## the gas-phase ligand exchange TiH(N(CH3)2)2Cl + SiH4 → TiH2(N(CH3)2)2 + SiH3Cl
ωB97X-D3(BJ) results
S(TS) − ΣS(isolated starting reactants) at 298 K and 1 bar for step 1 of 2 on the singlet path: -158.2 J/(mol K)
zero-point part of the activation enthalpy with respect to the separated reactants in step 1 of the 2-step singlet mechanism: 7.0 kJ mol⁻¹

## bimolecular gas-phase insertion step SiHCl + HfF<sub>4</sub> → Hf(SiHClF)F<sub>3</sub>
ωB97X-D3(BJ) results
S(TS) − ΣS(isolated starting reactants) at 298 K and 1 bar for step 2 of 2 on the singlet path: -155.8 J/(mol K)
zero-point part of the activation enthalpy with respect to the separated reactants in step 2 of the 2-step singlet mechanism: 9.6 kJ mol⁻¹

## gas-phase conversion of Pt(OH)F<sub>5</sub> to Pt(OH)<sub>2</sub>F<sub>4</sub> via protonolysis by H<sub>2</sub>O with release of HF
ωB97X-D3(BJ) results
transition-state entropy at 298 K and 1 bar relative to the separated reactants, triplet path, step 2 of 2: -125.3 J/(mol K)
zero-point contribution to the transition-state enthalpy relative to the separated reactants, triplet path, step 2 of 2: -0.2 kJ mol⁻¹

## the gas-phase oxidative addition CuCp + SiH4 → CuH(SiH3)Cp
ωB97X-D3(BJ) results
transition-state entropy at 298 K and 1 bar (relative to the separated reactants, triplet path): -95.1 J/(mol K)
zero-point contribution to the transition-state enthalpy (relative to the separated reactants, triplet path): -5.3 kJ/mol